RPBE ΔSCF on r2SCAN+rVV10 geometries run on bare θ-TaN(0001), ending in Ta, surface Ta atom (bonded to 3 N, and to Cl and Mo of the adsorbate; level with the adsorbate-free surface's top heavy atom) beside reacted MoCl5 (split into Cl2Mo (on Ta) and 3 × Cl (on Ta)), adsorbed at an areal density of 1.12/nm² (remark: its lab check passed, but had no case like this; the surface is metastable, as it has a lower form; other products may be lower) finished: EB(Ta 4f7/2) − EB(substrate Ta 4f7/2) = -0.84 eV
PBEsol ΔSCF on r2SCAN+rVV10 geometries run on unpassivated silicon (100) in the p(2×2) tilted-dimer structure, Ta atom (bonded to 4 N, and to Si of the surface) of intact adsorbed Ta(NtBu)(NEt2)3, adsorbed at an areal density of 0.42/nm² (remark: not checked against measurements; at best metastable, as a reacted form is lower; less sure, as electrons probably drifted into a level that the hole pulls down; less sure for a transition metal in a compound) finished: core-level Ta 4f7/2 binding-energy shift (relative to Ta bonded to 4 N in gaseous Ta(NtBu)(NEt2)3) = 0.73 eV
r2SCAN ΔSCF on r2SCAN+rVV10 geometries run on clean anatase TiO2(101) surface, Ta atom (bonded to 5 Cl, and to O of the surface) of intact adsorbed TaCl5, adsorbed at an areal density of 0.86/nm² (remark: not checked against measurements; less sure for a transition metal in a compound) finished: EB(Ta 4f7/2) − EB(Ta 4f7/2 of Ta bonded to 5 Cl in gas-phase TaCl5) = -1.60 eV, initial-state part of BE(Ta 4f7/2) − BE(4f7/2 of Ta bonded to 5 Cl in TaCl5 gas) = -0.29 eV, final-state contribution to the Ta 4f7/2 core-level shift relative to Ta bonded to 5 Cl in gas-phase TaCl5 = -1.31 eV
PBEsol ΔSCF on r2SCAN+rVV10 geometries run on bare monoclinic HfO2(001), Ta atom (in C10H30N5Ta; bonded to 5 N, and to O of the surface) of reacted Ta(NMe2)5 (split into C8H24N4Ta (on Hf and O) and C2H6N (on Hf)), coverage 0.95 per nm² (remark: not checked against measurements; the surface is metastable, as it has a lower form; includes a rearrangement of the slab; other products may be lower; less sure for a transition metal in a compound) finished: chemical shift of the Ta 4f7/2 binding energy relative to Ta bonded to 5 N in gaseous Ta(NMe2)5 = 1.30 eV
r2SCAN ΔSCF on r2SCAN+rVV10 geometries run on bare α-Al2O3 (0001) substrate, Ta atom (bonded to 5 N) of intact adsorbed Ta(NMe2)5, adsorbed at an areal density of 0.73/nm² (remark: not checked against measurements; partly dissociated, with a bond stretched by over 18%; at best metastable, as a reacted form is lower; less sure for a transition metal in a compound) finished: chemical shift of the Ta 4f7/2 binding energy relative to Ta bonded to 5 N in gaseous Ta(NMe2)5 = 1.35 eV, initial-state part of the Ta 4f7/2 shift (relative to Ta bonded to 5 N in gaseous Ta(NMe2)5) = 2.10 eV, final-state (screening) part of the Ta 4f7/2 shift (relative to Ta bonded to 5 N in gaseous Ta(NMe2)5) = -0.75 eV
r2SCAN ΔSCF on r2SCAN+rVV10 geometries run on a-Ta2O5 with OH coverage of 4.7 nm⁻², surface Ta atom (bonded to 5 O, and to O of the adsorbate; 1.9 Å below the adsorbate-free surface's top heavy atom) beside intact adsorbed MoO2Cl2, adsorbed at an areal density of 0.79/nm² (remark: its lab check passed, but had no case like this; one small patch, and a learned potential made the glass; the surface is metastable, as it has a lower form; less sure for a transition metal in a compound) finished: EB(Ta 4f7/2) − EB(substrate Ta 4f7/2) = -0.02 eV, initial-state Ta 4f7/2 chemical shift referenced to the substrate signal = -0.13 eV, Ta 4f7/2 XPS shift due to final-state effects, measured from the substrate's own peak = 0.11 eV
r2SCAN ΔSCF on r2SCAN+rVV10 geometries run on bare Ge(100), with buckled dimers (p(2×2)), Ta atom (in C8H24N4Ta; bonded to 4 N, and to Ge of the surface) of the adsorbed product of the step Ta(NMe2)5 → Ta(NMe2)4* + NMe2*, coverage 0.78 per nm² (remark: not checked against measurements; the product may have lower forms; less sure, as electrons probably drifted into a level that the hole pulls down; less sure for a transition metal in a compound) finished: chemical shift of the Ta 4f7/2 binding energy relative to Ta bonded to 5 N in gaseous Ta(NMe2)5 = 0.27 eV, final-state (screening) part of the Ta 4f7/2 shift (relative to Ta bonded to 5 N in gaseous Ta(NMe2)5) = -1.96 eV